Calculated properties

Within DFT-PBE, GeBi₂Se₂Te₂ in No. 44 (remark: doubtful: it includes the strain energy of another functional's geometry) is found to have a formation energy of -0.13 eV/atom.